DFT results

1. (101)-oriented α-cristobalite SiO2 with 4.9 single surface silanol groups per square nanometer, etch step (*CH2)SiF2(CH3) + HF(g) + NH3(g) → *CH3 + NH3(g) + SiF3(CH3)(g) (HF breaking the last Si-C back bond, with NH3 as the proton's relay), 1.63 nm² cell: HSE06-D3(BJ)//r2SCAN+rVV10 (remark: not checked against measurements; a lower adsorbed state, with the proton already passed, may exist) coadsorption energy E_coads of both reactant molecules (negative = bound) -1.44 eV